Calculated properties

Within DD-PBE0 on HSE06 geometries, indium-site technetium (Tc(In)) in c-indium oxide (charge +1, spin 3/2, on the In site with 6 O at a mean 2.18 Å, about S6 symmetry, nucleus: Tc with 6 O at 2.04 Å, part of the defect and with the most spin) (remark: not checked against measurements) is found to have a quadrupole coupling eQVzz/h of ⁹⁹Tc of -17.6 MHz.
Within r²SCAN on HSE06 geometries, Tc on Hf's site in monoclinic HfO2 in P21/c (charge -1, spin 1, about C1 symmetry, nucleus: Tc with 6 O at 2.00 to 2.23 Å, part of the defect and with the most spin) (remark: not checked against measurements) is found to have a quadrupole coupling eQVzz/h of ⁹⁹Tc of -54.1 MHz.